First-principles data

crystal & space group & system & functional & remark & result \\
\hline
trigonal C$_2$SiTi & No. 156 & - & r²SCAN & - & theoretical band gap E$_g$ 1.24 eV \\
trigonal intermetallic CoNi$_2$(0001) slab & No. 164 & 18.0 Å thick film & r²SCAN & - & DOS within ~0.2 eV of E$_F$ 0.981 states/eV per atom; spin polarization around the Fermi energy -71.23 %; largest local magnetic moment (spin contribution) 1.915 Bohr magnetons \\
orthorhombic intermetallic Sc$_2$Ru$_3$Al(010) slab & No. 65 & 6.6 Å thick film & HSE & doubtful & DOS within ~0.2 eV of E$_F$ 0.559 states/eV per atom \\
tetragonal potassium silver selenide KAgSe(100) slab & No. 129 & 17.8 Å thick film & HSE & - & CBM depth below vacuum 2.76 eV \\
Ti2WMoTe8 & Pmm2 & - & r2SCAN+rVV10 & - & DOS within ~0.4 eV of E$_F$ 0.639 states/eV per atom \\
RhPd8 & I4/mmm & (110) surface, 11.6 Å film & SevenNet-l3i5 (machine-learned potential) & - & surface energy σ 1.13 J m-2 \\
tetragonal calcium iron oxide Ca$_4$FeO$_5$(100) slab & No. 87 & 7.3 Å thick film & GGA-PBEsol & - & surface energy σ 0.95 J m-2 \\
triclinic Cu$_2$HPS$_4$ & No. 1 & - & r²SCAN & - & bulk elastic modulus 50 GPa \\
monoclinic magnesium zinc telluride MgZn$_2$Te$_3$ & No. 9 & Se substituting for Te (Se$_{Te}$) (site 3 of 3), 1-in-18 replacement & PBEsol+D3(BJ) & doubtful: it includes the strain energy of another functional's geometry & energy of substitution -0.64 eV \\
tetragonal intermetallic Au$_4$Ag & No. 87 & Zn substituting for Ag (Zn$_{Ag}$), Zn doping level: 16.7% & r2SCAN+SOC & - & DOS within ~0.4 eV of E$_F$ 0.272 states/eV per atom \\
trigonal gallium aluminum nitride GaAl$_2$N$_3$ & No. 157 & - & SevenNet-l3i5 (machine-learned potential) & - & enthalpy of formation -1.14 eV/atom \\
rhombohedral barium bismuth oxide BaBi$_2$O$_4$ & No. 166 & ultrathin sheet, 1 monolayer & r2SCAN+rVV10 & doubtful: it includes the strain energy of another functional's geometry & enthalpy of formation -1.78 eV/atom \\
tetragonal intermetallic W$_4$Os$_8$GaSn$_3$ & No. 139 & - & r²SCAN & doubtful: it includes the strain energy of another functional's geometry & enthalpy of formation 0.24 eV/atom \\
monoclinic intermetallic Ag$_5$Cu$_4$ & No. 12 & Ni substituting for Ag (Ni$_{Ag}$) (site 2 of 3), 1-in-20 replacement & PET-OMat-S (machine-learned potential) & - & energy of substitution 0.38 eV \\
WTiO4 & P21212 & (100) surface, 11.6 Å film & LDA & - & work function Φ 5.56 eV \\
orthorhombic tantalum tungsten sulfide TaW$_3$S$_8$ & No. 44 & Cl substituting for S (Cl$_{S}$) (site 4 of 4), 1-in-16 replacement & r2SCAN+D3(BJ)-ATM & doubtful: it includes the strain energy of another functional's geometry & energy of substitution -0.27 eV \\
tetragonal barium iridium oxide Ba$_2$IrO$_4$ & No. 139 & Lu substituting for Ba (Lu$_{Ba}$), 1-in-10 replacement & r2SCAN+D3(BJ) & - & DOS within ~0.4 eV of E$_F$ 0.418 states/eV per atom \\
orthorhombic intermetallic Rh$_5$Sn$_3$ & No. 65 & Sb substituting for Sn (Sb$_{Sn}$) (8-fold site), 1-in-12 replacement & r²SCAN & - & lattice parameter along the a axis 7.328 Å; b 8.440 Å; c 4.138 Å; average nearest-neighbor distance at the 8-coordinate dopant site 2.671 Å; change in average atomic volume 0.171 % \\
monoclinic intermetallic Ba$_2$Pt$_2$Al$_3$ & No. 12 & - & GGA-PBEsol & - & polycrystalline shear wave velocity 2.039 km/s; Debye temperature (elastic) 237.4 K \\
Li2Ba2SbBi & P-6m2 & (11-20) surface, 4.9 Å film & r²SCAN & - & ionization potential (IP) 2.82 eV \\
monoclinic zinc molybdenum oxide Zn$_3$Mo$_2$O$_9$ & No. 11 & Te substituting for Mo (Te$_{Mo}$) (site 2 of 2), 1-in-4 replacement & r²SCAN & - & lattice parameter along the a axis 7.762 Å; b 7.106 Å; c 8.343 Å; average nearest-neighbor distance at the 4-coordinate dopant site 1.821 Å; change in average atomic volume -0.579 % \\
perovskite GaO$_3$Y & - & - & DD-PBE0 & - & theoretical maximum gap around the Fermi energy 6.432 eV; theoretical highest occupied to lowest unoccupied eigenvalue gap 6.432 eV \\
Pu3Al & P4mm & - & r²SCAN & - & DOS within ~0.4 eV of E$_F$ 1.348 states/eV per atom; largest local magnetic moment (spin contribution) 4.463 Bohr magnetons \\
monoclinic Ga$_5$In$_3$S$_4$Se$_4$ & No. 6 & - & r2SCAN+D3(BJ) & - & lattice parameter along the a axis 8.408 Å; b 3.756 Å; c 13.08 Å; mass density 4.721 g/cm3; average nearest-neighbour interatomic distance 2.416 Å; β angle of the conventional unit cell 104.5 deg \\